{"compound": "MoCrC", "space_group": "P3m1", "method": "PET-OMat-S (machine-learned potential)", "volume [Å³/atom]": 11.2}
{"compound": "bismuth monobromide", "space_group": "P-1", "system": "tin replacing bismuth (Sn_Bi) (site 1 of 4), 1 in 16", "method": "SevenNet-l3i5 (machine-learned potential)", "remark": "doubtful: it includes the strain energy of another functional's geometry", "substitution energy [eV]": -0.05}
{"compound": "CoPtSe₄", "space_group": "P2/m", "method": "rVV10", "remark": "without LO-TO splitting", "top optical phonon [cm-1]": 255}
{"compound": "(100)-oriented YZn₂Ga₂ surface", "space_group": "P4/nmm", "system": "6.1 Å film", "method": "r²SCAN+SOC", "remark": "doubtful: the cells may differ in a second way, such as a distortion that only some of them made, so their differences needn't come from the stated change", "density of states within about 0.2 eV of the Fermi level [states/eV per atom]": 0.302}